Simulation summary

A sheet of Mo2SSe3 was studied in DFT-r2SCAN (remark: doubtful), where its ionization potential equals 5.47 eV.
Within DFT-PBEsol, an isolated sheet of GaSBr (isotropic in-plane strain of +1%) is found to have an ionization potential of 6.41 eV.